Task: estimate the r2SCAN on r2SCAN+rVV10 geometries result for a Ta atom (in C6H19N3OTa; bonded to O and 3 N, and to 2 O of the surface) of the adsorbed product of the step O-Ta(NMe2)4* + H2O → O-Ta(NMe2)3(OH)* + HNMe2 (earlier: Ta(NMe2)5 binds at O-H and loses NMe2 as HNMe2) on amorphous InGaZnO<sub>4</sub> with 6.9 OH groups/nm² (coverage 0.86 per nm²) (remark: one small patch, and a learned potential made the glass; the surface is metastable, as it has a lower form; the product may have lower forms).
Answer: Bader charge on Ta in the ground state 2.78 e, Bader charge on Ta in the core-hole state, including the charge of the hole 2.55 e and core-hole-induced increase in the adsorbate's Bader electron count (overestimates CT) 0.39